First-principles data

Q: What does r2SCAN meta-GGA give for an O vacancy with added H near the interface of orthorhombic Hf0.5Zr0.5O2(100) on amorphous SiO2 (located 3.0 Å inside the orthorhombic Hf0.5Zr0.5O2 layer from interface 1) (remark: one site in one model; the passivant doesn't stay bonded at the defect; its depth differs with its charge; this method missed its lab check)?
A: The oxygen-hydrogen bond length, charge state +3 is 0.973 angstrom, the harmonic O-H stretch wavenumber, charge state +3 is 3613 cm^-1, the anharmonic O-H stretch LVM frequency, charge state +3 is 3410 cm^-1, the harmonic O-D stretch wavenumber at charge state +3 is 2631 cm^-1 and the anharmonically corrected O-D stretch wavenumber for charge state +3 is 2522 cm^-1.

Task: estimate the r2SCAN meta-GGA result for an O dangling bond (backed by one Si) with added H near the interface of SiO2 on Si(001) under 1.5% biaxial tension (depth in a-SiO2 = 5.4 Å, relative to interface 1) (remark: one site in one model; this method missed its lab check).
Answer: oxygen-hydrogen bond length, charge state 0 0.963 angstrom, harmonic O-H stretch wavenumber, charge state 0 3738 cm^-1, anharmonic O-H stretch LVM frequency, charge state 0 3526 cm^-1, harmonic O-D stretch wavenumber at charge state 0 2721 cm^-1 and anharmonically corrected O-D stretch wavenumber for charge state 0 2609 cm^-1